Formula	System	Functional	Remark	Transition-state destabilisation relative to the clean surface, both energies referenced to the gas (positive = less stable) [eV]
reaction Mo((CH3)3CN)2(N(CH3)2)2* + O* → Mo((CH3)3CN)2(CH3NCH2)(N(CH3)2)* + OH* on Mo(110) precovered with 4.6 O per nm²	cell cross-section 1.75 nm^2	RPBE//rev-vdW-DF2	the clean surface's cell may differ in width	1.20
reaction RhCp(CO)2* + O* → RhCp(CO)* + CO2* on Rh(111) precovered with 10.2 O per nm²	cell cross-section 1.57 nm^2	rev-vdW-DF2	this method missed its lab check on clean surfaces' barriers; the clean surface's cell may differ in width	1.65
surface dissociation of OH* to H* + O* on Ru(10-15) precovered by oxygen (8.9 atoms nm⁻²)	cell cross-section 1.35 nm^2	rev-vdW-DF2	this method missed its lab check on clean surfaces' barriers; the barrier may be too high, as the path starts above the reactants' lowest state; the layer rearranges into a higher form than its reference, and a lower one may exist; the search may have missed a lower arrangement of the layer	1.15
reaction Cu(dmap)2* → Cu(CH3N(CH3)CH2C(CH3)O)(dmap)* + H* on Al-terminated θ-CuAl2(001) precovered with 1.6 dmap per nm²	1.83 nm² cell, dmap: 1-dimethylamino-2-propoxide	optB88-vdW//rev-vdW-DF2	the same calculation in rev-vdW-DF2 missed its lab check on clean surfaces' barriers; the layer rearranges into a higher form than its reference, and a lower one may exist; it binds differently on the clean surface	0.96
dissociation of adsorbed SiH4 into adsorbed SiH3 and H on O-covered, Si-terminated tetragonal MoSi2(112) (12.1 O nm⁻²)	cell cross-section 1.24 nm^2	RPBE//rev-vdW-DF2	the layer has a lower arrangement that the search missed; the barrier may be too high, as the path starts above the reactants' lowest state; the surface itself rearranges; the layer rearranges into a higher form than its reference, and a lower one may exist; may include a further rebuilding of the surface; it binds differently on the clean surface	0.44
elementary step C2H2_ad → 2 CH_ad on Ir(111) with a Zn precoverage of 15.5 × 10¹⁴ atoms/cm²	cell cross-section 1.03 nm^2	rev-vdW-DF2	this method missed its lab check on clean surfaces' barriers; the saddle has no imaginary mode on a rigid slab; the clean surface's value is doubtful	3.87
reaction AlH3(N(CH3)3)* → AlH3* + N(CH3)3* on Al/Ni-terminated NiAl(110) precovered with 6.4 Cl per nm²	cell cross-section 0.94 nm^2	RPBE//rev-vdW-DF2	the search may have missed a lower arrangement of the layer; only an estimate, as no saddle converged; the clean surface's value is doubtful	0.14
reaction Ti(CH3)2Cp2* → Ti(cyclo[CCHCHCHCH])(CH3)2(Cp)* + H* on Si-terminated C54-TiSi2(111) precovered with 17.6 Ti per nm²	cell cross-section 1.82 nm^2	rev-vdW-DF2	this method missed its lab check on clean surfaces' barriers; the program warned about an electronic state; the barrier may be too low, as DFT didn't follow the whole path; the clean surface was searched harder than the layer; it binds differently on the clean surface	-3.09